orthorhombic HfO2 (Pca21), W_Hf, charge -2, spin 1, about C1 symmetry, nucleus: Hf with 7 O at 2.08 to 2.27 Å, 3.78 Å from the atom with the most spin / hybrid DFT (HSE06) (remark: hardly checked against measurements for such a metal; this charge is never the stable one; the electron may be partly the host's own; the isotropic part lacks core polarization) / isotropic hyperfine coupling constant of ¹⁷⁷Hf: 5.62 MHz / ¹⁷⁷Hf anisotropic hyperfine parameter b (A∥ = a + 2b): 0.38 MHz